Computed values

Calculations on NaO₂Cl (C2/c) (+1% strain applied along the [001] axis) with r2SCAN+D3(BJ) (remark: without LO-TO splitting) yield a maximum zone-center phonon frequency (no LO-TO splitting) of 843 cm⁻¹.
With r2SCAN, we obtain for NaInGeO₄ (I4̄) an average volume per atom of 16.1 A^3/atom.
Calculations on Mg2Si (Fm-3m) (+2% biaxial strain in the (110) plane) with HSE06 yield a calculated VBM–CBM gap of 0.48 eV. Measurements on unstrained Mg2Si (Fm-3m) find a band gap of 0.78 eV (0 K).
Calculations on TaAg₂Cu₃ (P4mm) with r2SCAN yield a density of states within about 0.2 eV of the Fermi energy of 0.490 states/eV per atom.
Calculations on Si₃Se₄ (Pbam) (-1.6% strain applied along the [010] axis) with PBEsol (remark: doubtful) yield a strain energy of 1.935 meV per atom.
Calculations on TiTaNbAl₉ (Fmm2) with HSE06 yield an average volume per atom of 15.7 A^3/atom.
With MACE-MPA-0 (machine-learned potential), we obtain for ScAgO (P4/nmm) a softest optical mode frequency at q = 0 (negative if unstable) of 69.31 cm⁻¹.
Calculations on Hf₂Ge (I4/mcm) (-2% (001) biaxial strain) with r2SCAN yield a density of states within about 0.2 eV of the Fermi energy of 0.385 states/eV per atom and an average in-plane stress (tensile positive) of -6.619 GPa.
Calculations on Sc2InAlN4 (P3m1) with PBEsol yield a hole effective mass (harmonic mean over directions) of 0.624 m0, a VRH shear modulus G of 52.86 GPa, an aggregate Young's modulus Y (VRH) of 142.2 GPa, a c11 of 237.5 GPa and a c12 of 121.1 GPa.
With r2SCAN50, we obtain for AuCrS2 (R-3m) (-2% biaxial strain in the (10-10) plane) a max. atomic spin moment ms of 3.010 μ_B, a strain energy of 12.65 meV per atom and an average in-plane stress (tensile positive) of -5.297 GPa.
With HSE06, we obtain for zinc orthostannate (Cmmm) a lattice parameter a of 5.726 angstrom, a lattice parameter b of 8.941 angstrom, a lattice parameter c of 3.226 angstrom, a crystallographic density Dx of 6.303 g/cm³ and a mean nearest-neighbor separation of 1.965 angstrom. Experiment gives Zn2SnO4 (spinel, Fd-3m) a density of 6.393 g/cm³ (X-ray density).
With MACE-MPA-0 (machine-learned potential), we obtain for Sc₂GeS (P6₃/mmc) an average volume per atom of 19.8 A^3/atom.
With v2-sregTM, we obtain for Sc3Hf2AlRh6 (Immm) a density of states within about 0.4 eV of the Fermi energy of 0.592 states/eV per atom.
Calculations on MgB2GeO6 (R-3) with HSE06+BSE yield a lowest direct exciton binding energy of 0.939 eV, an excitation energy of the lowest-lying bright excitonic state of 5.855 eV and an index of refraction at 589 nm (excitons included) of 1.881.
Calculations on HfNbAsP (P6₃mc) with r2SCAN yield a calculated VBM–CBM gap of 0.00 eV.
Calculations on Sn₂GeSi₅ (Pmm2) with HSE06 yield an average volume per atom of 23.7 A^3/atom.